DFT results

crystal; symmetry; case; functional; result
tetragonal calcium tin fluoride CaSnF4; P4/nmm, tetragonal; -; PBE+D3(BJ); ΔHf -3.04 eV atom⁻¹
ilmenite-type MnSnO3; R-3; -0.75% uniaxial strain along [1-100]; PBEsol; magnetization M 0.00 μB per atom
cubic NbHfLaKO6; F-43m, cubic; at 2.5 GPa; PBEsol; density of states N(E) averaged over approximately EF ± 0.2 eV 0.246 states/eV per atom
cubic molybdenum nickel phosphide Mo3Ni2P; Fd-3m, cubic; -; PBE; V/N 13.1 Å³/atom